Simulation summary

r²SCAN on HSE06 geometries gives a pair made of hafnium-site titanium and hafnium-site lutetium (Ti_Hf–Lu_Hf) in baddeleyite-type HfO2 (charge +1, spin 1, about C1 symmetry, nucleus: Lu with 7 O at 2.14 to 2.30 Å, part of the defect, 3.88 Å from the atom with the most spin) (remark: the isotropic part lacks core polarization) an isotropic hyperfine constant a_iso of lutetium-175 of -11.3 MHz and an anisotropic ¹⁷⁵Lu hyperfine constant b (A∥ = a + 2b) of 0.23 MHz.